- α-cristobalite SiO$_2$(101) surface with 4.9 single silanol groups per nm², ordered monolayer of the aminosilane C15H36N2Si (O-H* + R-SiMe2(NMe2) → O-SiMe2R* + HNMe2, R = 11-aminoundecyl), molecular coverage 2.45 nm⁻², 2 per periodic cell: r2SCAN+rVV10 on rev-vdW-DF2 geometries (remark: this kind of calculation missed its lab check; such changes were mostly too negative) coating-induced vacuum level shift without band bending -1.52 eV
- bare W(110), N atom (bonded to 2 C and Hf, and to W of the surface; one of 3 alike) of intact adsorbed HfCp(NMe2)3, coverage 0.88 per nm²: r2SCAN ΔSCF on r2SCAN+rVV10 geometries (remark: its lab check passed, but had no case like this) N 1s XPS peak position on a Fermi-referenced binding-energy scale calibrated with one measured line 398.89 eV
- the gas-phase ion-pair formation e⁻ + Hf(MeCp)2Me → Hf(MeCp)Me⁺ + MeCp⁻ + e⁻: B2GP-PLYP-D3(BJ)//ωB97X-D3(BJ) (remark: not checked against measurements) thermochemical reaction threshold ΔE(0 K) 9.11 eV
- ZnInGaO4 (R3m), Er on Zn's site, ordered model, charge +1: r2SCAN on-site spring constant k$_{min}$ of erbium in the most compliant direction 19.9 eV/Å², intermediate principal on-site spring constant k$_{mid}$ of erbium 19.9 eV/Å², on-site spring constant k$_{max}$ of erbium in the direction of greatest stiffness 22.4 eV/Å²
- AlMe2(OiPr) adsorbed on amorphous HfO2 with 6.7 OH per nm², associative (non-dissociative) adsorption at 0.84 nm⁻²: RPBE-D3//r2SCAN+rVV10 (remark: not checked against measurements; one small patch, and a learned potential made the glass; counts from the monomer, though the vapour can be largely dimers) adsorption energy E$_{ads}$ (negative = exothermic) -2.23 eV
- hexagonal SnGa$_5$Ba$_5$ (P$\bar{6}$m2, #187), at the r2SCAN equilibrium geometry: LAK specific Sharvin conductance, (0001) plane 0.155 ×10¹⁵ S/m², specific Sharvin conductance, (10$\bar{1}$0) plane 0.188 ×10¹⁵ S/m², specific Sharvin conductance, (11$\bar{2}$0) plane 0.200 ×10¹⁵ S/m², specific Sharvin conductance, (10$\bar{1}$1) plane 0.197 ×10¹⁵ S/m²
- gas-phase reaction MoBr4 + SiH4 → MoHBr3 + SiH3Br: transition-state theory on CCSD(T)//PBE0-D3(BJ) (remark: not checked against measurements; oxidative addition wasn't searched) lg(k′/s⁻¹) at 200 °C and 100 Pa coreactant partial pressure, pseudo-first-order -7.3, lg(k′/s⁻¹) at 300 °C and 100 Pa coreactant partial pressure, pseudo-first-order -5.4, lg(k′/s⁻¹) at 400 °C and 100 Pa coreactant partial pressure, pseudo-first-order -4.0
- gas-phase reaction Ir(hfac)(CO)2 → Ir(CO)2 + hfac, hfac: hexafluoroacetylacetonate: ωB97M(2)//PBE0-D3(BJ) (remark: not checked against measurements; spin-orbit coupling is treated only roughly) Δ$_r$H(298 K) 472.2 kJ mol⁻¹
- beta-gallia (C2/m, #12), Ag-on-Ga substitution, Ga site in a shell of 6 O, mean radius 2.00 Å, charge states +1 and 0 with net moments of 1 μB and 2 μB respectively: HSE06 (remark: the host also self-traps holes; such barriers missed their lab check, and real ones can be far lower) Marcus-theory energy barrier to hole capture, initial charge 0 0.00 eV
- Ga- and Ta-codoped o-ZrO$_2$ (Pca2₁), Ga at 3.12% and Ta at 3.12% of the cation sublattice, at zero stress, one Zr$_{30}$GaTaO$_{64}$ SQS realization, spatially uniform switching, roles of polar and spacer layers exchanged: r2SCAN+rVV10 (remark: not checked against measurements; the band's highest image may be no saddle; another path to the same state is lower) polarization reversal barrier 84.8 meV per formula unit
- clean (001) surface of silicon with 2×1 periodicity, reaction AsH3(g) → AsH2* + H* (dissociative adsorption; AsH2 goes to the Si atom and H to the P atom) at the two atoms of one dimer (bare Si and bare P), 2.36 nm² surface cell: r2SCAN+rVV10 As-Si bond length of the newly formed bond in the product 2.38 Å, H-P bond length of the newly formed bond in the product 1.42 Å
- P42/nmc HfO$_2$ containing 6.25 cation% Si and non-compensating O vacancies on 3.12% of the O sublattice, zero pressure, one Hf$_{30}$Si$_2$O$_{62}$ SQS: r2SCAN+rVV10 (remark: the tetragonal cell is distorted, and is tetragonal only on average; the cell is held, and may deform if free) effective polar vibrational mode frequency 149 cm-1
- amorphous Al$_2$O$_3$ surface with 7.2 OH nm⁻², etch step *Al + *OH + HF(g) + HF(g) → *Al-F + HF(g) + H2O(g) (HF turning OH into H2O, with a second HF as the proton's relay), 1.11 nm² surface cell: r2SCAN+rVV10 (remark: one patch of a glass that a learned potential made; the surface is metastable, as it has a lower form) interatomic Al-F distance in the activated complex (bond made by the reaction) 2.33 Å, interatomic F-H distance in the activated complex (bond made by the reaction) 1.33 Å, interatomic O-H distance in the activated complex (bond made by the reaction) 1.23 Å, F-H distance at the transition state, a bond that the reaction breaks, shorter of two 1.02 Å, F-H distance at the transition state, a bond that the reaction breaks, longer of two 1.12 Å, r(O-Al) at the TS, bond broken 1.80 Å
- β-Si$_3$N$_4$(10$\bar{1}$0) surface terminated with 4.5 NH$_2$ and 4.5 NH per nm², band of the Si-N stretch of NH2 bonded to Si (mixed with the motion of the slab's own bonds; 3 modes per cell), cell area 1.3 nm²: rev-vdW-DF2 (remark: not checked against measurements) infrared intensity per cell for polarization perpendicular to the surface 190 km/mol
- hexagonal Zr (zirconium) (P6$_3$/mmc, #194), $\mathrm{N_{i}}$ migration: PBEsol on rescaled r2SCAN geometries (remark: the same calculation in r2SCAN missed its lab check on diffusivities) migration energy for three-dimensional diffusion excluding zero-point energy 2.46 eV, migration energy E$_m$ for three-dimensional diffusion including r2SCAN ZPE 2.45 eV
- gas-phase dissociative electron attachment e⁻ + [Al(NMe2)3]2 → Al(NMe2)3⁻ + Al(NMe2)3: B2GP-PLYP-D3(BJ)//ωB97X-D3(BJ) (remark: not checked against measurements) thermochemical reaction threshold ΔE(0 K) 2.37 eV
- saddle point for the gas-phase CuCl + Al(C$_2$H$_5$)$_3$ → Cu(C$_2$H$_5$) + Al(C$_2$H$_5$)$_2$Cl ligand-exchange reaction, elementary reaction 2 of 2 in the spin-singlet route: ωB97X-D3(BJ) r(Al–Cl) for the bond made in the reaction 2.18 Å, bond order (Mayer) of the Al–Cl bond formed on going from reactants to products 1.02
- H(ads) on bare Ti(0001), atomic adsorption, surface coverage 0.84 /nm²: r2SCAN+rVV10 (remark: the slab's magnetism is unchecked; the slab's magnetism is probably much exaggerated) length of the shortest adsorbate-to-surface H-Ti bond 1.97 Å
- tetragonal Be$_2$Nb$_3$ (P4/mbm, #127), single-crystalline, (111) top surface, in-plane current with I ⟂ [10$\bar{1}$], specularity parameter p = 0 at all surfaces: r2SCAN + a Boltzmann size-effect model (remark: not checked against measurements; its bulk resistivity comes from a calculation that missed its lab check) 295 K resistivity of a 5 nm-thick film 56.1 μΩ·cm, 295 K resistivity of a 10 nm-thick film 50.5 μΩ·cm, 295 K resistivity of a 20 nm-thick film 47.8 μΩ·cm
- Al(CH$_3$CH(CH$_2$)CH$_3$)3 adsorbed on a (110)-oriented, aluminum-terminated Al$_3$Ti substrate: detailed balance with unit sticking on r2SCAN+rVV10//rev-vdW-DF2 (remark: the same calculation in rev-vdW-DF2 missed its lab check on binding energies) log10 of the desorption rate constant in s⁻¹ at 200 °C 7.6, log10 of the desorption rate constant in s⁻¹ at 300 °C 9.6, log10 of the desorption rate constant in s⁻¹ at 400 °C 10.9
- clean platinum (111) surface, reaction EtOH → OEt* + H* (by O-H scission; EtOH = ethanol), 1.07 nm² supercell: rev-vdW-DF2//r2SCAN+rVV10 (remark: not checked against measurements; its electronic state is in doubt) reaction energy from the separated reactants to the adsorbed products, with the surface annealed -0.01 eV
- polar orthorhombic (Pca21) HfO2 with Sc on 12.5% of the cation sites and F on 6.25% of the anion sites, stress-free, one quasi-random Hf28Sc4O60F4 cell, uniform polarization reversal through the tetragonal structure: HSE06 on r2SCAN+rVV10 geometries (remark: the tetragonal structure is distorted) calculated E$_g$ (at the transition state) 6.28 eV
- adsorbate-free Mo(110), surface Mo atom (bonded to 10 Mo, and to Cl and Si of the adsorbate; 0.1 Å above the adsorbate-free surface's top heavy atom) beside the adsorbed product of the step SiH2Cl* → SiH2* + Cl* (earlier: SiH2Cl2 dissociates at its bond to Cl), at a coverage of 0.89/nm²: r2SCAN on r2SCAN+rVV10 geometries (remark: the product may have lower forms) ground-state q$_{Bader}$(Mo) 0.28 e, q$_{Bader}$(Mo) with the core hole (hole charge included) -0.17 e
- w-Al$_{0.75}$Sc$_{0.25}$N with 6.25% Si and 2.08% compensating vacancies on the cation sublattice, (0001) film, biaxial strain ε = -1%, one Al$_{32}$Sc$_{12}$Si$_3$N$_{48}$ quasirandom cell, no domain walls: PBEsol (remark: not checked against measurements) piezoelectric stress constant e33 2.04 C/m², piezoelectric stress constant e31 -0.64 C/m², piezoelectric stress constant e15 -0.37 C/m², effective e$_{31}$ of a clamped film -1.65 C/m²
- Ga dangling bond (backed by three N) with Si in place of the Ga near the interface of SiO2 on the polar faces of GaN, 0.6 Å into the GaN from its (0001) gallium-face interface with SiO$_2$ (interface 1): HSE06 (remark: one site in one model) integrated spin density in charge state 0 0.00 μ_B, distance from the Si atom to its nearest bonded neighbor, N, in the 0 charge state 1.879 Å, Q(Si) from IAO analysis, charge state 0 0.72 e
- HCHO adsorbed on the Rh(211) surface: rev-vdW-DF2 (remark: this method missed its lab check on binding energies) harmonic free energy of adsorption at 10 Pa and 200 °C -0.22 eV, harmonic free energy of adsorption at 10 Pa and 300 °C 0.03 eV, harmonic free energy of adsorption at 10 Pa and 400 °C 0.27 eV
- an interstitial O2 molecule in amorphous In-Zn oxide (In:Zn = 1:3), charge -2, as a peroxide ion, with O bonded to Zn at 2.00 Å, Zn at 2.17 Å, Zn at 2.21 Å, and O bonded to Zn at 2.15 Å, Zn at 2.15 Å, Zn at 2.35 Å: r2SCAN (remark: a learned potential made the glass; in a larger cell the conduction band may take its electrons) oxygen–oxygen bond length 1.506 Å, wavenumber of the highest harmonic normal mode of the defect in a frozen host 841 cm-1, average Bader charge of those O atoms -0.72 e
- amorphous ZrO2 on amorphous Al2O3, O atom (bonded to 3 Al at 1.75 to 2.04 Å; 3.5 Å from the defect's centre; 3.3 Å into the amorphous Al2O3 from the interface) at interstitial H (charge -1; 2.0 Å into the amorphous Al2O3 from the interface) in a stack: r2SCAN ΔSCF on HSE06 geometries (remark: atoms' shifts narrowly missed their lab check; one small model of the interface; includes a wider rearrangement of the stack) ΔBE (O 1s, same atom, with defect minus without) -0.26 eV
- amorphous oxide with a metal composition of In:Ga:Zn = 2:3:1, Ga atom (neighbours O at 1.84, 1.85, 1.89 and 1.92 Å; nearest metal Zn at 3.03 Å; 4.39 Å from the defect) at an O vacancy (charge +1; the missing O was bonded to 1 In and 2 Ga; nearest metals Ga at 1.8 Å, Ga at 2.0 Å, In at 2.3 Å, Ga at 3.4 Å and Zn at 3.6 Å): LAK on r2SCAN geometries (remark: not checked against measurements; a learned potential made the glass; the isotropic part lacks core polarization; this form is never the stable one in HSE06) isotropic hyperfine parameter for ⁶⁹Ga 76.9 MHz, smallest-magnitude ⁶⁹Ga A-tensor principal value 74.2 MHz, intermediate-magnitude ⁶⁹Ga A-tensor principal component 74.4 MHz, gallium-69 principal hyperfine parameter A of largest magnitude 82.1 MHz
- gaseous RhOCl2⁺, triplet, cation of: dichlorooxorhodium: r2SCAN-D4//ωB97X-D3(BJ) (remark: a ground state's spin is unsure) E(singlet) − E(triplet) 0.07 eV
- bare Ru(0001), C atom (in C6H5S; bonded to H and 2 C) of reacted PhSH (split into C6H5S (on Ru) and H (on Ru)), coverage 0.99 per nm²: RPBE ΔSCF on r2SCAN+rVV10 geometries (remark: not checked against measurements; other products may be lower) core-level C 1s binding-energy shift (relative to C bonded to H and 2 C in gaseous PhSH, 1.39 and 1.40 Å from its heavy neighbours, after adding the adsorbate-free surface's work function) -0.83 eV
- CH$_2$NHC* -> CH$_2$NC* + H* on δ-Ni$_2$Si(100) with Ni termination, in the b < a < c setting: harmonic transition-state theory on r2SCAN+rVV10//rev-vdW-DF2 (remark: the same calculation in rev-vdW-DF2 missed its lab check on barriers) log10(k$_f$/s⁻¹) at 200 °C 3.9, log10(k$_f$/s⁻¹) at 300 °C 5.6, log10(k$_f$/s⁻¹) at 400 °C 6.8, log10 of the reverse rate coefficient in s⁻¹ per surface site at 300 °C, for unit coverages of the reacting species 1.2